tetragonal Cu2SnSiAs4 (space group I-4); DFT (r2SCAN); worst-axis resistivity scaling figure of merit ρ_0 × λ: 19.4 ×10⁻¹⁶ Ω m²
orthorhombic CaAu2In2 (space group Pnma); DFT (r2SCAN); principal EFG component V_zz at the Ca site: 1.04 ×10²¹ V/m²; calcium electric field gradient (EFG) asymmetry parameter: 0.01; Ca NQCC (absolute value): 1.02 MHz; maximum calcium nuclear quadrupole resonance (NQR) frequency: 0.219 MHz
Fe2Ni9Ir (space group P4/mmm); DFT (r2SCAN); density of states at the Fermi level: 0.87 per eV per atom
tetragonal Mg5Pd4In (space group P4/mmm); DFT (r2SCAN); cell volume per atom: 17.1 A^3/atom
CuZnSb2 (space group P-3m1); DFT (r2SCAN); orbital-resolved DOS at E_F for Cu 3d (eV⁻¹ per Cu atom): 0.17; orbital-resolved DOS at E_F for Zn 3d (eV⁻¹ per Zn atom): 0.015; orbital-resolved DOS at E_F for Sb 5s (eV⁻¹ per Sb atom): 0.042; orbital-resolved DOS at E_F for Sb 5p (eV⁻¹ per Sb atom): 0.62
monoclinic La6RhIr2 (space group C2/c); DFT (r2SCAN); electronic density of states N(E_F) with SO coupling: 0.75 per eV per atom; cohesive energy per atom with spin-orbit coupling (SOC): 5.19 eV/atom
Hf2CoAs2 (space group P63/mmc); DFT (r2SCAN); cell volume per atom: 16.9 A^3/atom
monoclinic K3Bi2(AsO4)3 (space group C2/c); r2SCAN shifted to the HSE06 gap; refractive index n for 589 nm light polarised at 43° to the c axis: 1.88; refractive index for 589 nm light polarised parallel to the b-axis: 1.90; refractive index n at 18° from [100] (λ = 589 nm): 1.90
tetragonal Mg3ZrPd4 (space group P4/mmm); DFT (r2SCAN); n(Zr 4d) per atom summed over filled states: 3.0; occupied Zr 4d band center relative to the Fermi level: -2.39 eV; n(Pd 4d) per atom summed over filled states: 9.5; occupied Pd 4d band center relative to the Fermi level: -3.44 eV
SnTe2Se6 (space group C2/m); r2SCAN+rVV10; bulk modulus: 30 GPa
PuNbO6 (space group R-3); r2SCAN+U; n(Pu 6d) per atom summed over filled states: 1.5; occupied Pu 6d band center relative to the valence band maximum: -3.24 eV; n(Pu 5f) per atom summed over filled states: 4.6; occupied Pu 5f band center relative to the valence band maximum: -2.02 eV; n(Nb 4d) per atom summed over filled states: 2.4; occupied Nb 4d band center relative to the valence band maximum: -3.51 eV
tetragonal K2NaIrO4 (space group I-4); DFT (r2SCAN); Ir magnetic moment: 0.67 μB; O magnetic moment: 0.21 μB
MnTi3Sn2(PO4)6 (space group R3); hybrid DFT (HSE06); maximum magnitude of the atomic-sphere moment μ(Mn): 4.19 μB
monoclinic Cs2GeB4S9 (space group C2); r2SCAN+rVV10; n-type DOS effective mass: 1.4 m0; electron effective density of states (Nc) at 300 K: 4.2e+19 per cm³; gap to the next-higher conduction band: 0.36 eV; hole effective mass: 2.5 m0; hole density-of-states effective mass: 2.4 m0; 300 K effective density of valence-band states N_V: 9.1e+19 per cm³
Ir2SnP (space group P21/c); DFT (r2SCAN); principal EFG component V_zz at the Sn site: 17.5 ×10²¹ V/m²; tin electric field gradient (EFG) asymmetry parameter: 0.14; principal EFG component V_zz at the P site: -5.90 ×10²¹ V/m²; phosphorus electric field gradient (EFG) asymmetry parameter: 0.82
trigonal RbGaPaCl6 (space group P-31c); r2SCAN+rVV10; shortest Pa–Cl distance: 2.65 angstrom; shortest Ga–Cl distance: 3.03 angstrom; shortest Rb–Cl distance: 3.26 angstrom
rhombohedral CaLaPTe (space group R3m); r2SCAN+rVV10; valence-band hole effective mass within the ab plane: 0.55 m0; m*_h,∥c: 0.66 m0
ZnInON (space group Pmc21); DFT (r2SCAN); B/G ratio: 3.01; longitudinal wave velocity: 5.55 km/s; transverse elastic wave velocity v_t: 2.66 km/s; mean sound velocity v_m: 2.99 km/s; θ_D: 373 K; κ_min: 1.1 W/m-K
trigonal CaGa2Si2 (space group P-3m1); DFT (r2SCAN); Bader volume averaged over Ca sites: 14.3 Å3; Bader volume averaged over Ga sites: 18.4 Å3; Bader volume averaged over Si sites: 26.7 Å3
orthorhombic La3Sb2S (space group Immm); r2SCAN+rVV10; density of states at the Fermi level: 0.34 per eV per atom
tetragonal TiTa4Mn5 (space group P4/mmm); DFT (r2SCAN); cell volume per atom: 13.9 A^3/atom
CsLiYI5 (space group C2/c); r2SCAN+rVV10; E_form: -1.58 eV/atom
CrV2Te4 (space group C2/m); r2SCAN + spin-orbit coupling; MAE density: 1.84 MJ/m³; magneto-crystalline anisotropy energy E_MCA: 0.66 meV per magnetic atom; μ₀H_K: 8.6 T; hardness parameter κ: 2.81; upper limit of the energy product: 58 kJ/m³; spin magnetisation: 0.54 T
cubic Fr2LiGdBr6 (space group Fm-3m); r2SCAN+rVV10 shifted to the HSE06 gap; optical absorption edge at 10 μm⁻¹ (direct transitions only): 6.32 eV; direct absorption coefficient at 589 nm: 0.00 per μm; theoretical maximum power conversion efficiency of a 0.5 μm thick solar cell from direct absorption: 0.0 %